crystal & case & functional & remark & core-level Al 2p3/2 binding-energy shift (relative to the substrate's own line) [eV] \\
\hline
a-Al2O3 with F coverage of 7.2 nm⁻² & surface Al atom (bonded to 2 F and O, and to 2 F of the adsorbate; 0.9 Å below the adsorbate-free surface's top heavy atom) beside reacted NF3 (split into NO (with O from the slab, with no bond to the surface) and 3 × F (on Al)), surface concentration Γ = 0.90 nm⁻² & PBEsol ΔSCF on r²SCAN+rVV10 geometries & its lab check passed, but had no case like this; one small patch, and a learned potential made the glass; the surface is metastable, as it has a lower form; other products may be lower & 0.79 \\